{"formula": "tetragonal IrV", "case": "applied [110]–[001] shear of +5.4%", "xc": "TPSS", "density of states within about 0.2 eV of the Fermi energy [states/eV per atom]": 1.086, "⟨vF⟩ [10⁵ m/s]": 4.408, "strain energy [meV per atom]": 20.74, "σ_shear [GPa]": 8.952}